Computed values

According to r2SCAN, a neutral vacancy on the iron sublattice (site 1 of 2) in Fe6GaGe (P-6m2) (24-atom host supercell, chemical potentials taken from the elemental phases) (remark: doubtful: it includes the strain energy of another functional's geometry) has an energy of formation of 1.02 eV. At the PET-OMat-S (machine-learned potential) level, a neutral In vacancy (site 2 of 4) in In4GaAs3Sb2 (Cm) (30-atom cell, from the pure elements) shows an energy of formation of 2.56 eV. At the LDA level, a neutral vacancy on the zirconium sublattice in CuZrBr6 (C2) (32-atom host supercell, chemical potentials taken from the elemental phases) (remark: doubtful: it includes the strain energy of another functional's geometry) shows an energy of formation of 8.68 eV. According to PET-OMAD-S (machine-learned potential), neutral molybdenum on the tantalum site in Ta2MoN3 (P-6m2) (24-atom host supercell, chemical potentials taken from the elemental phases) has an energy of formation of 1.38 eV. According to PBEsol, a neutral strontium self-interstitial in SrPd4Si (Pmma) (24-atom host supercell, chemical potentials taken from the elemental phases) has an energy of formation of 1.67 eV. At the r2SCAN level, a neutral P-on-B antisite (next to 3 N and 1 P) in B3N2P (C222) (24-atom cell, from the pure elements) shows an energy of formation of 3.88 eV. According to MACE-MPA-0 (machine-learned potential), neutral indium on the nickel site (site 1 of 2) in Ni6InSb (P-6m2) (24-atom host supercell, chemical potentials taken from the elemental phases) has an energy of formation of 1.01 eV. At the r2SCAN+rVV10 level, a neutral La vacancy in La2CoPtO6 (P21/c) (40-atom cell, from the pure elements) (remark: doubtful: it includes the strain energy of another functional's geometry) shows an energy of formation of 10.30 eV. According to PBEsol, neutral indium on the aluminum site in InGaAl2P4 (Pmm2) (64-atom host supercell, chemical potentials taken from the elemental phases) has an energy of formation of 0.81 eV. According to r2SCAN, a neutral vacancy on the tantalum sublattice in Ti2TaGe2 (P4/mbm) (30-atom host supercell, chemical potentials taken from the elemental phases) has an energy of formation of 2.88 eV. According to r2SCAN, a neutral vacancy on the nitrogen sublattice (site 2 of 6) in In2GaAl3N6 (Pm) (24-atom host supercell, chemical potentials taken from the elemental phases) has an energy of formation of 3.51 eV. At the PET-OMat-S+D3(BJ) (machine-learned potential) level, a neutral vacancy on the magnesium sublattice (next to 1 As and 3 P) in CaMg2PAs (P3m1) (30-atom host supercell, chemical potentials taken from the elemental phases) shows an energy of formation of 3.48 eV. At the r2SCAN+SOC level, neutral antimony on the hafnium site in La3HfSb5 (P6_3/mcm) (36-atom host supercell, chemical potentials taken from the elemental phases) (remark: doubtful: it includes the strain energy of another functional's geometry) shows an energy of formation of 3.12 eV. At the revTPSS level, a neutral vacancy on the sulfur sublattice (site 2 of 2) in Al2S2ClBr (Cm) (36-atom host supercell, chemical potentials taken from the elemental phases) (remark: doubtful: it includes the strain energy of another functional's geometry) shows an energy of formation of 3.70 eV. At the r2SCAN level, a neutral vacancy on the tantalum sublattice (site 2 of 7) in ordered Ta1.75Nb0.25C (P3m1) (48-atom host supercell, chemical potentials taken from the elemental phases) shows an energy of formation of 5.32 eV. At the WC level, neutral tellurium on the bismuth site (6-fold site) in Bi2Te2S (P-1) (30-atom host supercell, chemical potentials taken from the elemental phases) (remark: doubtful: it includes the strain energy of another functional's geometry) shows an energy of formation of 0.58 eV.